Calculated properties

[MS-PBEl] hexagonal yttrium disilicide, (10-11) face, film thickness 13.1 Å: work function = 3.9 eV; vs observed: YSi2 (phase not stated): work function = 3.2 eV (thermionic emission)
[r2SCAN] Nb5Mo4 (space group No. 139), (110) face, film thickness 6.8 Å: work function = 4.6 eV
[LDA] Ti2PtNi2 (space group No. 127), (100) face, film thickness 13.4 Å: work function = 4.2 eV
[GAM] SbSeCl (space group No. 186), 2D form, 3-layer (remark: doubtful): work function = 6.6 eV
[optB88-vdW] Ti4WGe3 (space group No. 140), (101) face, film thickness 6.8 Å: work function = 4.1 eV
[HSE06] TiNi2Al5, (100) film, about 8 Å thick (on the ordered crystal's own axes), with Ru for the outermost Al: work function = 4.5 eV
[PBEsol] V2RhGa (space group No. 139), (100) face, film thickness 10.3 Å: work function = 4.7 eV
[PBEsol] Ta2NbWC4 (space group No. 99), (110) face, film thickness 4.4 Å: work function = 3.6 eV
[LDA] La2Au4Ag3, (001) film, about 7 Å thick (on the ordered crystal's own axes): work function = 4.1 eV
[HSE06] Au4Cu (space group No. 139), (101) face, film thickness 11.3 Å: work function = 4.9 eV
[vdW-DF] NbMnRuIr (space group No. 216), (110) face, film thickness 8.7 Å: work function = 4.3 eV
[HSE12s] Ti2Co, (001) thin film, around 10 Å thick, {100} surface in the parent cubic setting, substitutional Zr on the outermost Ti sites: work function = 3.7 eV
[r2SCAN+rVV10] Ti2CrZn (space group No. 123), (110) face, film thickness 6.5 Å: work function = 4.5 eV
[PBEsol] TaV5W6, (001) thin film, around 13 Å thick, {110} surface in the parent cubic setting, substitutional Ti on the outermost V sites: work function = 4.8 eV
[r2SCAN] Rh2CoAl (space group P3m1), (11-20) surface, 6.7 Å film: work function = 4.4 eV
[HSE06] Hf2PtSi2 (space group No. 127), (100) face, film thickness 9.5 Å: work function = 3.6 eV
[r2SCAN] Pd8SbP2 (space group No. 12), (100) face, film thickness 7.1 Å: work function = 4.7 eV
[r2SCAN] Mg5Zr4 (space group No. 139), (100) face, film thickness 9.8 Å: work function = 3.3 eV
[PBEsol] ordered AlAs0.5Sb0.5 (space group No. 38), (010) face, film thickness 8.1 Å: work function = 4.6 eV
[LDA] Ni3GeTe2 (space group P63/mmc), sheet, 1 layer: work function = 4.4 eV
[r2SCAN] Ni6Zn2N, (111) thin film, thickness: approx. 12 Å, indexing: ordered cell, substitution: Co for outermost Ni (remark: doubtful): work function = 4.7 eV
[PBEsol] Ir2CoPt (space group P4mm), (110) surface, 3.8 Å film: work function = 5.6 eV
[LDA] Zn3Al (space group No. 166), (11-20) face, film thickness 4.2 Å: work function = 4.1 eV
[PBEsol] ordered CoGa0.2Al0.8 (space group No. 123), (110) face, film thickness 8.0 Å: work function = 5.0 eV